Simulation summary

With DFT (PBEsol), we obtain for Hf2TiCN2 (space group Imm2) (biaxial ε∥ = +0.75%, (001) plane) an electronic density of states near the Fermi level (within about 0.2 eV) of 0.316 states/eV per atom, a strain energy Es of 1.989 meV per atom and a mean in-plane normal stress in the tension-positive convention of 4.294 GPa.

Calculations on orthorhombic Ag3Sn (biaxial ε∥ = +1.6%, (001) plane) with PBEsol+SOC (remark: doubtful: the k-mesh, or the interpolation on it, may be too coarse) yield an electronic density of states near the Fermi level (within about 0.2 eV) of 0.250 states/eV per atom.

Calculations on ScZnTlC2 (space group P-4m2) (on the lattice of ScZnInC2) with DFT (PBE) (remark: doubtful) yield an electronic density of states near the Fermi level (within about 0.2 eV) of 0.146 states/eV per atom.

Calculations on Ti3Bi (space group P63/mmc) with PW91+SOC yield an electronic density of states near the Fermi level (within about 0.2 eV) of 1.584 states/eV per atom.

Calculations on ZrTa3Si4 (space group Pm) with SCAN yield an electronic density of states near the Fermi level (within about 0.2 eV) of 0.465 states/eV per atom.

Calculations on Heusler LiAg2In (space group Fm-3m) with WC yield an electronic density of states near the Fermi level (within about 0.2 eV) of 0.273 states/eV per atom and an average Fermi velocity of 12.60 10⁵ m/s.

Calculations on δ-tungsten mononitride (space group P-6m2) (biaxial ε∥ = +2%, (0001) plane) with SCAN yield an electronic density of states near the Fermi level (within about 0.2 eV) of 0.468 states/eV per atom and an average Fermi velocity of 7.484 10⁵ m/s.

With DFT (PBEsol), we obtain for Co3Cu (space group I4/mmm) (biaxial ε∥ = -1.6%, (110) plane) an electronic density of states near the Fermi level (within about 0.2 eV) of 1.233 states/eV per atom, an average Fermi velocity of 2.492 10⁵ m/s, a near-EF spin polarization of -73.96 %, a largest on-site spin moment of 1.712 μB and a mean in-plane normal stress in the tension-positive convention of -6.478 GPa.

With DFT (r2SCAN), we obtain for CrWN2 (space group Pmm2) an electronic density of states near the Fermi level (within about 0.2 eV) of 0.627 states/eV per atom and an average Fermi velocity of 3.319 10⁵ m/s.

Calculations on ScCuCo2S4 (space group P4/mmm) with DFT (PBE) yield an electronic density of states near the Fermi level (within about 0.2 eV) of 0.729 states/eV per atom and a near-EF spin polarization of 0.80 %.

Calculations on SnGe (space group Imm2) (+3.6% uniaxial strain along [010]) with revPBE yield an electronic density of states near the Fermi level (within about 0.2 eV) of 0.112 states/eV per atom, a strain energy Es of 8.630 meV per atom and a uniaxial stress (+ tensile, − compressive) of 2.297 GPa.

Calculations on TaWSSe3 (space group P3m1) (-3% axial strain in the [11-20] direction) with PBE+D3(BJ) yield an electronic density of states near the Fermi level (within about 0.2 eV) of 0.447 states/eV per atom, a strain energy Es of 10.67 meV per atom and a uniaxial stress (+ tensile, − compressive) of -5.923 GPa.

Calculations on CoPtSi2 (space group P21) (on the lattice of CoNiSi2) with DFT (PBE) yield an electronic density of states near the Fermi level (within about 0.2 eV) of 0.347 states/eV per atom.

With DFT (PBE), we obtain for SrFePt (space group Imma) (-2.4% axial strain in the [100] direction) an electronic density of states near the Fermi level (within about 0.2 eV) of 0.680 states/eV per atom, a near-EF spin polarization of -51.29 % and a largest on-site spin moment of 2.793 μB.

With DFT (PBE), we obtain for FeCo2Ni (space group Cmmm) (-1.5% biaxial strain in the (001) plane, other dimensions held) an electronic density of states near the Fermi level (within about 0.2 eV) of 0.948 states/eV per atom, an average Fermi velocity of 2.841 10⁵ m/s, a near-EF spin polarization of -66.96 %, a largest on-site spin moment of 2.508 μB, a strain energy Es of 8.064 meV per atom and a mean in-plane normal stress in the tension-positive convention of -7.514 GPa.

With DFT (PBEsol), we obtain for BaTi3O6 (space group P4/mmm) (at 6 GPa) an electronic density of states near the Fermi level (within about 0.2 eV) of 0.427 states/eV per atom, a near-EF spin polarization of 61.38 % and a largest on-site spin moment of 1.430 μB.

Calculations on Si4C3Ge (space group P3m1) (pressurized to 4.5 GPa) with rev-vdW-DF2 yield an electronic density of states near the Fermi level (within about 0.2 eV) of 0.220 states/eV per atom.

With DFT (LDA), we obtain for CuSn3O4 (space group P4mm) an electronic density of states near the Fermi level (within about 0.2 eV) of 0.217 states/eV per atom.

Calculations on B1 zirconium mononitride (-0.8% axial strain in the [110] direction) with DFT (LDA) yield an electronic density of states near the Fermi level (within about 0.2 eV) of 0.324 states/eV per atom and an average Fermi velocity of 10.33 10⁵ m/s.

Calculations on ordered PbGe0.5Sn0.5 (space group P3m1) (pressurized to 3 GPa) with DFT (LDA) yield an electronic density of states near the Fermi level (within about 0.2 eV) of 0.360 states/eV per atom.

With WC, we obtain for MnWPAs (space group P3m1) (remark: not the ground state) an electronic density of states near the Fermi level (within about 0.2 eV) of 0.569 states/eV per atom, an average Fermi velocity of 3.482 10⁵ m/s, a near-EF spin polarization of 1.87 % and a largest on-site spin moment of 1.857 μB.

With PBE+D3(BJ), we obtain for Mo4Se3 (space group R-3m) an electronic density of states near the Fermi level (within about 0.2 eV) of 0.647 states/eV per atom.

With DFT (r2SCAN), we obtain for Ca2MnNbO6 (space group P4/mmm) an electronic density of states near the Fermi level (within about 0.2 eV) of 0.094 states/eV per atom, a near-EF spin polarization of 55.77 % and a largest on-site spin moment of 3.607 μB.

Calculations on BC2O (space group Pmm2) with DFT (PBE) yield an electronic density of states near the Fermi level (within about 0.2 eV) of 0.161 states/eV per atom and an average Fermi velocity of 6.345 10⁵ m/s.

With DFT (LDA), we obtain for Ti2PdAu (space group Pmm2) an electronic density of states near the Fermi level (within about 0.2 eV) of 1.130 states/eV per atom and an average Fermi velocity of 2.646 10⁵ m/s.

Calculations on NbPtSSe3 (space group P3m1) with PBEsol+D3(BJ)-ATM yield an electronic density of states near the Fermi level (within about 0.2 eV) of 0.507 states/eV per atom.

Experiment gives unstrained Fe0.5Ni0.5 (alloy, Fm-3m) an ordered moment of 2.54 μB (single crystal, for Fe, 300 K, disordered, neutron scattering). Calculations on NiFe (space group Pmmn) (+2% biaxial strain in the (001) plane) with DFT (r2SCAN) yield an electronic density of states near the Fermi level (within about 0.2 eV) of 0.785 states/eV per atom, an average Fermi velocity of 3.236 10⁵ m/s, a near-EF spin polarization of -65.52 % and a largest on-site spin moment of 2.874 μB.

Calculations on B2 YAu (space group Pm-3m) with DFT (PBE) yield an electronic density of states near the Fermi level (within about 0.2 eV) of 0.594 states/eV per atom, an average Fermi velocity of 6.054 10⁵ m/s, a Hill shear modulus of 33.76 GPa, a polycrystalline Young's modulus (Hill) of 89.64 GPa, a c11 of 129.7 GPa and a c12 of 65.02 GPa.

With DFT (r2SCAN), we obtain for MnCoNi6 (space group R-3m) an electronic density of states near the Fermi level (within about 0.2 eV) of 1.073 states/eV per atom, a near-EF spin polarization of -73.20 % and a largest on-site spin moment of 3.475 μB.

With DFT (r2SCAN), we obtain for NbSiC2 (space group P63mc) an electronic density of states near the Fermi level (within about 0.2 eV) of 0.395 states/eV per atom.

Calculations on LiPt2Sn (space group Fm-3m) with DFT (LDA) yield an electronic density of states near the Fermi level (within about 0.2 eV) of 0.431 states/eV per atom and an average Fermi velocity of 8.010 10⁵ m/s.

Calculations on CsLaIrO4 (space group I4mm) with BLYP yield an electronic density of states near the Fermi level (within about 0.2 eV) of 0.696 states/eV per atom.